With r²SCAN+rVV10, we obtain for Rb3ScPa2Te6 in C2/m a net magnetic moment of 0.00 μB per atom.
Calculations on U<sub>2</sub>Se<sub>3</sub>S in C2/m, monoclinic with r²SCAN+rVV10 yield a net magnetic moment of 0.00 μB per atom.
With r2SCAN, we obtain for Co<sub>4</sub>Y<sub>3</sub>B<sub>4</sub>C<sub>3</sub> in I4/mmm, tetragonal a net magnetic moment of 0.00 μB per atom.
With r2SCAN, we obtain for NiCuSe<sub>2</sub> in Pc, monoclinic a net magnetic moment of 0.15 μB per atom.
Calculations on InMg<sub>2</sub>Sc in P4/mmm, tetragonal with r2SCAN yield a net magnetic moment of 0.00 μB per atom.
With r²SCAN+U, we obtain for Co10Ge3O16 in R-3m a net magnetic moment of 0.41 μB per atom.
Calculations on K2BiCrSe4 in P2/m with r²SCAN+rVV10 yield a net magnetic moment of 0.00 μB per atom.
Calculations on YbSbO<sub>3</sub> in R-3, rhombohedral with r2SCAN yield a net magnetic moment of 0.00 μB per atom.
Calculations on TiInSr<sub>2</sub>S<sub>5</sub> in Cmc2<sub>1</sub>, orthorhombic with r2SCAN yield a net magnetic moment of 0.00 μB per atom.
With r²SCAN+U+rVV10, we obtain for Co<sub>2</sub>TeO<sub>3</sub>Br<sub>2</sub> in Pccn, orthorhombic a net magnetic moment of 0.00 μB per atom.
With r2SCAN, we obtain for rubidium hexafluoroiridate(V) in R-3m, rhombohedral a net magnetic moment of 0.00 μB per atom.
Calculations on TiFeRbS<sub>3</sub> in Cmcm, orthorhombic with r2SCAN yield a net magnetic moment of 0.00 μB per atom.
With r2SCAN, we obtain for Pd<sub>8</sub>Mn<sub>2</sub>S in Immm, orthorhombic a net magnetic moment of 0.00 μB per atom.
Calculations on CuSrNaF<sub>6</sub> in P312, trigonal with r2SCAN yield a net magnetic moment of 0.00 μB per atom.
Calculations on Ni<sub>2</sub>Eu<sub>2</sub>Si in Immm, orthorhombic with r2SCAN yield a net magnetic moment of 2.80 μB per atom.
Calculations on PuPa<sub>3</sub>K<sub>3</sub>Se<sub>8</sub> in R-3m, rhombohedral with r²SCAN+rVV10 yield a net magnetic moment of 0.00 μB per atom.
Calculations on Pt<sub>2</sub>Pd<sub>2</sub>Ni<sub>5</sub> in C2/m, monoclinic with r2SCAN yield a net magnetic moment of 0.63 μB per atom.
With r²SCAN+rVV10, we obtain for MnZnTeSe in R3m, rhombohedral a net magnetic moment of 0.00 μB per atom.
Calculations on PuTl<sub>2</sub>NaCl<sub>6</sub> in P2<sub>1</sub>/c, monoclinic with r²SCAN+rVV10 yield a net magnetic moment of 0.00 μB per atom.
With r²SCAN+rVV10, we obtain for ThCeSe<sub>2</sub> in I4<sub>1</sub>/amd, tetragonal a net magnetic moment of 0.00 μB per atom.
With r2SCAN, we obtain for V5Se4S4 in C2/m a net magnetic moment of 0.69 μB per atom.
With r²SCAN+rVV10, we obtain for AcCeLi<sub>2</sub>Te<sub>4</sub> in P2/m, monoclinic a net magnetic moment of 0.00 μB per atom.
With r2SCAN, we obtain for FeMg<sub>2</sub>AmH<sub>8</sub> in P-3m1, trigonal a net magnetic moment of 0.58 μB per atom.
With r²SCAN+U, we obtain for NpBaCl<sub>6</sub> in R-3, rhombohedral a net magnetic moment of 0.38 μB per atom.